According to OFR2, the neutral v(Hf) defect (site 2 of 3) in C2Hf3N5Nb4 in Cm, #8 (42-atom cell, from the pure elements) (remark: doubtful: it includes the strain energy of another functional's geometry) has a defect formation energy of 3.30 eV.

According to HSE06, Co3Fe in I4/mmm, #139 has a density of states within about 0.4 eV of the Fermi level of 0.412 states/eV per atom, a spin polarisation near the Fermi level of -49.06 % and a largest spin moment on one atom of 3.176 μB.

At the WC level, CaBSi in P-6m2 (remark: doubtful: it includes the strain energy of another functional's geometry) shows an energy of formation of -0.40 eV/atom.

At the EV93 level, the neutral H(i) defect in ReSSe in I-4m2, #119 (24-atom cell) (remark: doubtful) shows a net spin moment of the cell of 0.172 μB and a largest spin moment on one atom of 0.030 μB.

According to HSE06, CsI4In2K in P2/m, #10 has a calculated widest gap near the Fermi level of 2.979 eV and a calculated gap between filled and empty levels of 2.979 eV.

At the HSE06 level, the Ti(Ta) defect (3-fold site) in AlC2Ta3 MAX phase (1 in 24) shows a substitution energy of -0.52 eV.

According to PBEsol, the Cu(Pt) defect (site 3 of 5) in Pd3Pt12Ru in P4/mmm, #123 (1 in 24) has a lattice constant a of 3.884 Å, a lattice constant c of 15.60 Å, a mean distance from the doped site to its 12 nearest neighbours of 2.742 Å and a change in volume per atom of -0.625 %.

At the SOGGA level, the Bi(Sn) defect in Ruddlesden-Popper Ba2O4Sn (1 in 5) shows a net spin moment of the cell of 0.968 μB and a largest spin moment on one atom of 0.173 μB.

According to LDA, the Bi(Sb) defect (6-fold site) in Pd6Sb4Y in P-6m2, #187 (1 in 12) has a density of states within about 0.4 eV of the Fermi level of 0.461 states/eV per atom.

According to r2SCAN+D3(BJ)-ATM+SOC, the Pt(Au) defect (site 1 of 3) in Al3Au4La2Si in P-4m2, #115 (1 in 16) has a density of states within about 0.4 eV of the Fermi level of 0.463 states/eV per atom.

According to HSEsol, the Rh(Si) defect in A15 Mo3Si in Pm-3n, #223 (1 in 8) has a density of states within about 0.4 eV of the Fermi level of 0.404 states/eV per atom.

According to r2SCAN, a neutral K vacancy (site 2 of 2) in K3Ta2FeO9 in P-3m1 (30-atom cell) has a net spin moment of the cell of 7 μB and a largest spin moment on one atom of 2.328 μB.

At the B3LYP level, the Te(Sc) defect in orthorhombic perovskite O3ScY (1 in 8) shows a net spin moment of the cell of 1 μB.

At the HLE16 level, P substituting for Si in Na4MgSi2Se6 in C2 (1 in 4) shows a calculated widest gap near the Fermi level of 1.549 eV and a calculated gap between filled and empty levels of 0.000 eV. Measurements on undoped Na4MgSi2Se6 (monoclinic, C2) find a band gap of 2.85 eV.

According to HSE06, SiTiZr in I4/mmm, #139 has a density of states within about 0.2 eV of the Fermi level of 0.735 states/eV per atom.

At the HISS level, a nanosheet of HfS6VZr in P312, #149 (1 layer) (remark: doubtful: the cells may be in different spin or electronic states, so their differences needn't come from the stated change) shows a net moment of 0.11 μB/atom.

According to LDA, Ni2PtAgCu4 in Pmm2 (remark: doubtful: it includes the strain energy of another functional's geometry) has an energy of mixing from Ni3AgCu4 and Pt3AgCu4 in the Pmm2 structure of -20.23 meV/atom.

According to r2SCAN, the (11-20) face of AuMg4Pd2Rh in R-3m, #166 (4.5 Å film) has a mean distance to the nearest neighbour of 2.677 Å, a distance between the film's outermost nuclei of 2.645 Å and a shortest distance between two atoms of 2.613 Å.

According to PBEsol, the (100) surface of SiSn in C2 (8.5 Å film, hydrogen-capped) has an electron affinity of 3.36 eV.

According to HSE06, the Ru(W) defect (4-fold site) in La2O12W3 in C2/c, #15 (1 in 6) (remark: doubtful) has a largest spin moment on one atom of 0.918 μB.

At the r2SCAN+SOC level, Si5Sr3 in P31m, #157 shows a density of states within about 0.4 eV of the Fermi level of 0.290 states/eV per atom.

According to PBEsol, the neutral v(Nb) defect (next to 3 Cu, 1 Ru and 4 W) in CuNb4RuW2 in R-3m, #166 (32-atom cell) has a density of states within about 0.4 eV of the Fermi level of 0.631 states/eV per atom.

At the r2SCAN+rVV10 level, Y substituting for Zr in AgFeZr2F11 in C2/m (1 in 4) shows a net spin moment of the cell of 9 μB and a largest spin moment on one atom of 3.952 μB.

At the PBEsol level, BiCoZr3 in P2_1/m, #11 shows a calculated band gap of 0.00 eV.

According to HSE06, the Pb(Ca) defect in Ca2O4Sn in Pbam, #55 (1 in 8) has a calculated widest gap near the Fermi level of 3.366 eV and a calculated gap between filled and empty levels of 3.366 eV. As measured, undoped Ca2O4Sn (Pbam) has a band gap of 5.05 eV.

At the PBEsol level, the Sn(Ti) defect in CaO4Ti2 in Cmcm, #63 (1 in 12) shows a substitution energy of 5.32 eV.

According to HSE06, a (110) thin film of Ru2SiTi (about 15 Å thick) has a work function of 4.24 eV.

According to HSE06, Hg4MgSe4Te in I-4m2, #119 has a calculated band gap of 0.23 eV.

At the r2SCAN level, the neutral O(i) defect in K3O9Ta2Ti in P-3m1, #164 (30-atom cell, from the pure elements) shows a defect formation energy of 1.28 eV.

According to HSE06, a (100) thin film of CuMg4Zn (about 13 Å thick) has a work function of 3.43 eV.

At the SOGGA11-X level, Ta substituting for Zr in MgZrIrAl in F-43m (1 in 8) (remark: doubtful) shows a net spin moment of the cell of 0.250 μB and a largest spin moment on one atom of 0.061 μB.

At the HSE03 level, Sb substituting for Pt in CaPt2O4 in P42/mmc (1 in 8) shows a density of states within about 0.4 eV of the Fermi level of 0.342 states/eV per atom.